r²SCAN predicts that AlPtDy (space group Pnma) has an ε_2^inter(0.5 eV) of 44, an ε_2^inter(0.75 eV) of 44, an ε_2^inter(1 eV) of 43, an ε_2^inter(1.25 eV) of 35, an ε_2^inter(1.5 eV) of 25 and an ε_2^inter(2 eV) of 15.
r²SCAN gives Ni₁₂Tm₂P₇ (space group P-6) an ε_2^inter(0.5 eV) of 92, an ε_2^inter(0.75 eV) of 47, an ε_2^inter(1 eV) of 41, an ε_2^inter(1.25 eV) of 28, an ε_2^inter(1.5 eV) of 20 and an ε_2^inter(2 eV) of 14.
r²SCAN predicts that Ba2Mg12In5 (space group R-3m) has an ε_2^inter(0.5 eV) of 136, an ε_2^inter(0.75 eV) of 91, an ε_2^inter(1 eV) of 65, an ε_2^inter(1.25 eV) of 43, an ε_2^inter(1.5 eV) of 34 and an ε_2^inter(2 eV) of 21.
r²SCAN predicts that YbPtGe (space group Pnma) has an ε_2^inter(3 eV) of 9.8 and an ε_2^inter(5 eV) of 8.3.
r²SCAN gives Pd7GaGe2 (space group I4/mmm) an ε_2^inter(0.5 eV) of 102, an ε_2^inter(0.75 eV) of 37, an ε_2^inter(1 eV) of 28, an ε_2^inter(1.25 eV) of 31, an ε_2^inter(1.5 eV) of 31 and an ε_2^inter(2 eV) of 19.
r²SCAN predicts that Zn₂Mg₄Y (space group Cmmm) has an ε_2^inter(3 eV) of 9.4 and an ε_2^inter(5 eV) of 2.8.
r²SCAN gives Ga₅Ir₆Ti (space group Immm) an ε_2^inter(0.5 eV) of 39, an ε_2^inter(0.75 eV) of 27, an ε_2^inter(1 eV) of 25, an ε_2^inter(1.25 eV) of 24, an ε_2^inter(1.5 eV) of 19 and an ε_2^inter(2 eV) of 18.
r²SCAN predicts that Ti5Ge3N (space group P63/mcm) has an ε_2^inter(3 eV) of 17 and an ε_2^inter(5 eV) of 12.
r²SCAN gives Sc8AsTe4Se3 (space group R-3m) an ε_2^inter(0.5 eV) of 51, an ε_2^inter(0.75 eV) of 12, an ε_2^inter(1 eV) of 7.3, an ε_2^inter(1.25 eV) of 11, an ε_2^inter(1.5 eV) of 16 and an ε_2^inter(2 eV) of 6.2.
r²SCAN predicts that GaNi₂Tb₆ (space group Immm) has an ε_2^inter(3 eV) of 13 and an ε_2^inter(5 eV) of 5.6.
r²SCAN predicts that IrRhV₂ (space group Amm2) has an ε_2^inter(0.5 eV) of 22, an ε_2^inter(0.75 eV) of 32, an ε_2^inter(1 eV) of 42, an ε_2^inter(1.25 eV) of 42, an ε_2^inter(1.5 eV) of 43 and an ε_2^inter(2 eV) of 43.
r²SCAN gives GaSc₄C₂Sb (space group P-6m2) an ε_2^inter(3 eV) of 7.3 and an ε_2^inter(5 eV) of 8.2.
r²SCAN predicts that Zn₅NiLa₂ (space group Cmcm) has an ε_2^inter(0.5 eV) of 106, an ε_2^inter(0.75 eV) of 76, an ε_2^inter(1 eV) of 55, an ε_2^inter(1.25 eV) of 38, an ε_2^inter(1.5 eV) of 23 and an ε_2^inter(2 eV) of 17.
r²SCAN gives Al₂CuTi₃N (space group Fd-3m) an ε_2^inter(3 eV) of 13 and an ε_2^inter(5 eV) of 12.
r²SCAN gives Rh₆CaSiP₃ (space group P-6m2) an ε_2^inter(3 eV) of 16 and an ε_2^inter(5 eV) of 8.8.
r²SCAN predicts that PtNi₃Si₂ (space group P4mm) has an ε_2^inter(0.5 eV) of 36, an ε_2^inter(0.75 eV) of 30, an ε_2^inter(1 eV) of 32, an ε_2^inter(1.25 eV) of 39, an ε_2^inter(1.5 eV) of 25 and an ε_2^inter(2 eV) of 21.
r²SCAN gives ScCo2SiB (space group I4mm) an ε_2^inter(0.5 eV) of 32, an ε_2^inter(0.75 eV) of 28, an ε_2^inter(1 eV) of 22, an ε_2^inter(1.25 eV) of 23, an ε_2^inter(1.5 eV) of 22 and an ε_2^inter(2 eV) of 18.
r²SCAN predicts that Ga₄PdBa (space group Pmma) has an ε_2^inter(0.5 eV) of 47, an ε_2^inter(0.75 eV) of 30, an ε_2^inter(1 eV) of 30, an ε_2^inter(1.25 eV) of 31, an ε_2^inter(1.5 eV) of 29 and an ε_2^inter(2 eV) of 22.
r²SCAN gives Cu₃Pt₉B₅ (space group P-62m) an ε_2^inter(3 eV) of 11 and an ε_2^inter(5 eV) of 8.6.
r²SCAN predicts that LaPtInGa2 (space group P4/nmm) has an ε_2^inter(3 eV) of 14 and an ε_2^inter(5 eV) of 7.6.
r²SCAN gives GaCuPdSc (space group F-43m) an ε_2^inter(3 eV) of 7.6 and an ε_2^inter(5 eV) of 9.3.
r²SCAN predicts that Ag₃S₂Br₂ (space group C2/m) has an ε_2^inter(3 eV) of 1.5 and an ε_2^inter(5 eV) of 5.4.
r²SCAN gives SnMg₄Sr₂Ge₃ (space group P-4m2) an ε_2^inter(0.5 eV) of 22, an ε_2^inter(0.75 eV) of 7.3, an ε_2^inter(1 eV) of 4.7, an ε_2^inter(1.25 eV) of 4.4, an ε_2^inter(1.5 eV) of 5.0 and an ε_2^inter(2 eV) of 12.
r²SCAN predicts that LuY3S4 (space group C2/m) has an ε_2^inter(3 eV) of 1.2 and an ε_2^inter(5 eV) of 2.9.